We ran r2SCAN on Sm3Ru4Ge13 in P-4m2 (remark: 4f moments left out) and found that its net magnetic moment μ is 0.0 μB per atom.

We ran HSE06 on SrMg5P4 in P-3m1 and found that its formation energy is -0.9 eV per atom.

We ran r2SCAN on KCaGd2ScHfO8 in P-421m (remark: the magnetic order is undecided) and found that its largest site-resolved magnetic moment is 6.86 μB, its magnetization is 0.00 T and its min(E_non-FM) − EFM is -1 meV per magnetic atom.

When CsBa6HfRu4O18 in P3m1, #156 is calculated with r2SCAN+rVV10, the formation energy is -2.4 eV per atom.

We ran G0W0 with spin-orbit coupling on Sb8Se9S3 in P-1, #2 and found that its theoretical electronic band gap is 1.5 eV.

When RuOF2 in Cc, #9 is calculated with r2SCAN, the cell volume per atom is 12 Å3/atom.

When Rb9Sc8O16 in Cmmm is calculated with r2SCAN+rVV10, the net magnetic moment μ is 0.0 μB per atom.

We ran r2SCAN on a (110)-oriented surface of Cs2SrCaBr6 in P2_1/c, #14 and found that its surface energy γ is 0.2 J/m^2.

When Cd2Ti4N3 in R-3m, #166 is calculated with r2SCAN, the K0 is 162 GPa.

When a (213)-oriented surface of Hf2RuPdAs2 in I-42d, #122 is calculated with r2SCAN (remark: may be polar), the surface energy γ is 1.9 J/m^2.

When Fe2Pt in P2/m is calculated with r2SCAN, the theoretical electronic band gap is 0.0 eV.

When a (02-21)-oriented surface of BaCa3Mg8N8 in P-3m1, #164 is calculated with r2SCAN, the surface energy γ is 0.8 J/m^2.